[HSE] iron(II) iodide (FeI2) in #12: calculated layer band gap = 2.98 eV